First-principles data

Compound	Symmetry	Case	Theory	Remark	Result	lab value
Cu5Sn	R32, rhombohedral	-	r2SCAN	-	average DOS within approximately ±0.2 eV of the Fermi level 0.270 states/eV per atom	-
Ti3TaC3	Cmcm, orthorhombic	(010)-plane biaxial strain: +1.6%	PET-MAD-S 1.6 (machine-learned potential)	-	V/N 11.9 A^3/atom	-
BaAgPbGa2	Imm2, orthorhombic	-	SevenNet-l3i5 (machine-learned potential)	-	softest optical mode frequency at q = 0 (negative if unstable) 40.35 cm-1	-
K2MgCl2I2	I4/mmm	-	MACE-MPA-0 (machine-learned potential)	-	Hill shear modulus 9.87 GPa; Young's modulus E in the Hill approximation 25.04 GPa; second-order elastic constant C11 35.56 GPa; second-order elastic constant C12 13.15 GPa; second-order elastic constant C13 10.31 GPa; second-order elastic constant C33 25.97 GPa	-
Na2FeC5N6H4O3	Pnnm	-	PBEsol	-	softest optical mode frequency at q = 0 (negative if unstable) -31.61 cm-1; mean high-frequency relative permittivity 2.538; zero-frequency electronic refractive index (directional average) 1.593	refractive index = 1.605 (orthorhombic, at 589 nm, greatest principal value)
Ba3PdO4	R-3c	-	PET-OMat-S (machine-learned potential)	-	V/N 19.8 A^3/atom	-
ZrS	P-62m, hexagonal	-	r2SCAN	-	ΔHf -1.59 eV per atom	-
NbSi5C6	P-4m2	-	PET-MAD-S 1.6 (machine-learned potential)	-	ΔHf -0.19 eV per atom	-
Ag2CdSnSe2Te2	C2, monoclinic	-	r2SCAN	-	ΔHf -0.33 eV per atom	-
CaAuAs	P-62m	-	PBEsol+D3(BJ)	-	ΔHf -0.90 eV per atom	-
K2Se5	C2/m	-	MGGAC	-	effective mass of electrons 0.65 m_e	-
AgAu2InBi2	P-4m2, tetragonal	-	WC	-	average DOS within approximately ±0.2 eV of the Fermi level 0.403 states/eV per atom	-
In3Al2BP6	P3m1	at 1.5 GPa	r2SCAN	doubtful: the gap is so narrow that the bands may be crossed or inverted	calculated Eg 0.09 eV	-
Au2CuAlTe4	Aem2, orthorhombic	external pressure of 0.5 GPa	r2SCAN	-	average DOS within approximately ±0.4 eV of the Fermi level 0.515 states/eV per atom	-
MgZn6Se5Te2	R3m, rhombohedral	+1.6% (0001) biaxial strain, out-of-plane dimension fixed	HSE06	-	calculated Eg 1.27 eV	-
Mo3MnIr4	Cmmm, orthorhombic	-	optPBE-vdW	doubtful: it includes the strain energy of another functional's geometry	ΔHf -0.26 eV per atom	-
C14H18Ag2Cl4N2	C2/m, monoclinic	(001)-plane biaxial strain: -3%	HSE06+D3	-	calculated minimum direct band gap 1.613 eV; E_strain 2.007 meV per atom; mean in-plane stress σ∥ (positive = tensile) -0.916 GPa	-
Fe6PtNi	Fm-3m, cubic	-	EAM (force field)	without LO-TO splitting	ω_max(Γ) 280 cm-1	-
Mg6SSe2Te3	Pm	-	PBEsol	-	ΔHf -1.03 eV per atom	-
ordered Ga0.5Al0.5As	P3m1, trigonal	fixed GaAlP2 cell	evGW0@r2SCAN	-	calculated minimum direct band gap 2.245 eV	-
NaAlGeSe4	I-4, tetragonal	fixed AgAlGeSe4 cell	PBEsol	-	second-order elastic constant C33 49.87 GPa; second-order elastic constant C44 14.68 GPa; Poisson's ratio (Hill) 0.384; polycrystalline longitudinal elastic wave velocity vl 3.391 km/s; vt (polycrystal) 1.474 km/s; Debye temperature from elastic constants 171.0 K	-
Ga4TeSeS2	P1	-	v2-sregTM	-	calculated minimum direct band gap 1.335 eV	-
NaCdI3	R-3, rhombohedral	(0001)-plane biaxial strain: +2%	r2SCAN	-	direction-averaged hole mass mh (harmonic mean) 1.554 m_e	-
WPt4SSe9	P3m1, trigonal	-	PET-OMat-S (machine-learned potential)	doubtful: it includes the strain energy of another functional's geometry	ΔHf -0.34 eV per atom	-